Simulation summary

crystal; method; remark; result
Fm-3m CaF2(111) on R3m InSe(0001), fit 2; r2SCAN+rVV10; -; "ideal work of separation 0.213 J/m²; minimum atom–atom distance between film and substrate 3.00 Å; interface dipole potential step ΔV -0.0655 eV"
Fd-3m PrPt2(111) deposited on P4mm PbTiO3(100); r2SCAN+rVV10; this method failed a lab check: work of separation; ideal work of separation 2.75 J/m²
Pm-3m MgAu(110) deposited on Fd-3m ZrW2(110), coincidence cell 2; r2SCAN+rVV10; -; "ideal work of separation 3.25 J/m²; minimum atom–atom distance between film and substrate 2.72 Å; contact potential difference (CPD) 0.0772 eV"
P63/m PrBr3(10-11) deposited on P4/nmm BiOBr(001); r2SCAN+rVV10; -; "ideal work of separation 0.184 J/m²; minimum atom–atom distance between film and substrate 3.54 Å; interface dipole potential step ΔV 0.134 eV"